Calculated properties

| Compound | Space group | Method | Average volume per atom [Å³ per atom] |
|---|---|---|---|
| LaYO4 | Cm | DFT (PBEsol) | 13.8 |
| ReWTaS₆ | Cm | r2SCAN+D3(BJ) | 18.2 |